First-principles data

- an O vacancy near the interface of HfO2 on GaN(0001), 3.3 Å into the amorphous HfO2 from interface 1, the Ga face, (0001), of GaN against HfO2, at a site bonded to 4 Hf: HSE06 (remark: one site in one model; one charge is only metastable; the glass itself may hold the carrier; not converged with the cell's size; this method missed its lab check; includes rebonding) vertical transition level relative to the valence band maximum of GaN, q = -1 → 0 2.88 eV, relaxation energy after the vertical transition from charge -1 to 0 1.06 eV, mass-weighted displacement ΔQ between charge states 0 and -1 16.0 amu^½ Å